When a substitutional chlorine impurity at the fluorine site (3-fold site) in Rb₃LuF₆ [C2/m] (1-in-18 replacement) is calculated with r2SCAN+D3(BJ)-ATM, the substitutional energy is 1.77 eV.